{"formula": "CH3C(O)2CHC(CH3)O* → CH3C(CH)O* + CH3C(O)O* on Co(0001)", "xc": "optB88-vdW//rev-vdW-DF2", "remark": "the same calculation in rev-vdW-DF2 missed its lab check", "activation barrier from the adsorbed reactant [eV]": 0.41}
{"formula": "clean (110) facet of rutile-structured TiO2", "case": "etch step SOCl2(g) → Cl (on 1 Ti) + SOCl (on 1 O and 1 Ti) (SOCl2 breaking its S-Cl bond), 1.15 nm² cell", "xc": "transition-state theory on RPBE//r2SCAN+rVV10", "remark": "not checked against measurements; sensitive to the slab's thickness", "log10 of the rate of crossing the barrier in s⁻¹ (from the gas at 1 Torr, per free site, 600 °C)": -4.9}
{"formula": "monoclinic hafnium dioxide", "case": "C_O defect, charge +3, spin 1/2, on the O site with 3 Hf at a mean 2.08 Å, about C1 symmetry, nucleus: O with 1 C at 1.40 Å and 3 Hf at 2.19 to 2.60 Å, 1.4 Å from the atom with the most spin", "xc": "r2SCAN on HSE06 geometries", "quadrupole coupling eQVzz/h of ¹⁷O [MHz]": -7.93, "net spin on the atom (in its Voronoi cell) [electrons]": 0.094}
{"formula": "2H-molybdenum(IV) selenide", "case": "Mg_Mo defect", "xc": "r2SCAN+rVV10", "Bader charge of the Mg atom (defect charge 0) [e]": 1.67, "Bader charge of the Mg atom (defect charge -1) [e]": 1.67, "Bader charge of the Mg atom (defect charge -2) [e]": 1.67}
{"formula": "O vacancy holding one H in amorphous In-Ga oxide (In:Ga = 1:2)", "case": "mean over 4 sites with 2 In + 1 Ga around the site", "xc": "HSE06", "remark": "a learned potential made the glass; not checked against measurements; the RPA puts such levels lower in energy; some of its traps are shallow in r2SCAN, and may ionise in a larger cell", "transition level below conduction band (+1/-1) [eV]": -0.37, "transition level below conduction band (+1/-1, after any downhill hop at each charge) [eV]": -0.49}
{"formula": "4H-SiC", "sg": "P63mc", "case": "Cl on C's site next to N on C's site, 4H polytype, charge 0, on the C site with 4 Si at 1.88 to 1.90 Å, atom: N with 3 Si at 1.74 to 1.78 Å, part of the defect", "xc": "HSE06 ΔSCF on r2SCAN geometries", "remark": "such values missed their lab check", "core-level N 1s binding-energy shift (relative to N on C's site at charge +1) [eV]": -2.06}
{"formula": "amorphous In-Ga-Zn-O (In:Ga:Zn = 10:1:1)", "case": "O atom (bonded to 4 In; 2.85 Å from the defect) at an O vacancy (charge 0; the missing O was bonded to 2 In and 1 Ga; nearest metals Ga at 1.8 Å, In at 2.1 Å, In at 2.6 Å, In at 3.1 Å and In at 3.2 Å)", "xc": "LAK on r2SCAN geometries", "remark": "such values missed their lab check; a learned potential made the glass; it may ionize in a larger cell", "quadrupole coupling C_Q of ¹⁷O [MHz]": 2.22}
{"formula": "clean (0001) facet of Ru", "case": "reaction [C4H7O]* + Ru(PhEt)(Et-chd) → [C4H7O]Ru(PhEt)* + Et-chd (Ru(PhEt)(Et-chd) = (1-ethyl-1,4-cyclohexadiene)(ethylbenzene)ruthenium) at a full inhibitor layer of butanal (bound by butanal → C4H7O* + ½ H2; 3.8 per nm²), less one molecule per cell,, 1.57 nm² cell, gas at 10 Pa", "xc": "transition-state theory on rev-vdW-DF2//r2SCAN+rVV10", "remark": "not checked against measurements; a spectator ligand has slipped on or left its metal; from a constrained structure, not a true saddle; with estimated vibrations", "log10 of the net rate per site in s⁻¹, ignoring competing reactions (150 °C)": -12.3, "log10 of the net rate per site in s⁻¹, ignoring competing reactions (250 °C)": -10.0, "log10 of the net rate per site in s⁻¹, ignoring competing reactions (350 °C)": -8.4}